Simulation summary

We ran DFT-PBE on a film, in (112̄0) orientation, of dicalcium nitride (Ca₂N) (thickness ~9 Å, Sr replacing the outermost Ca atoms) and found that its density of states within about 0.2 eV of the Fermi energy is 0.387 states/eV per atom.
When a neutral N vacancy (site 1 of 2) in Ti2HfCN2 in Imm2 (30-atom cell, from the pure elements) is calculated with DFT-r2SCAN (remark: doubtful), the defect formation energy is 3.01 eV.